First-principles data

Calculations on an AlLa2O6Sc(11-20) slab (R-3) (film 11.1 angstroms in thickness) with GGA-PBE yield an ionization energy of 5.92 eV. With HSEsol, we obtain for an aluminum nitride(10-10) slab (film 10.8 angstroms in thickness) an ionization energy of 6.55 eV. Measurements on AlN (P63mc) find an ionisation energy of 9.5 eV (air-exposed epitaxial film, unchanged after sputter and anneal, synchrotron ARUPS). Calculations on the (110) surface of zinc-blende SiGe (F-43m) (5.9 Å film, hydrogen-capped) with HSEsol yield an ionization energy of 5.15 eV. With r²SCAN+rVV10, we obtain for a cesium hexafluorobismuthate(11-20) slab (R-3) (film 12.4 angstroms in thickness) an ionization energy of 10.03 eV. Calculations on an α-quartz germania(0001) slab (P3121) (film 9.4 angstroms in thickness) with WC yield an ionization energy of 8.07 eV. With rev-vdW-DF2, we obtain for a sheet of Hf3TiS8 (P2/m) (2 layers) an ionization energy of 6.33 eV. Calculations on a 3C-silicon carbide(110) slab (F-43m) (9.3 Å thick hydrogen-passivated film) with optB88-vdW yield an ionization energy of 5.34 eV. Calculations on a corundum-type indium(III) sulfide(0001) slab (film 11.7 angstroms in thickness) with GGA-PBEsol yield an ionization energy of 6.76 eV.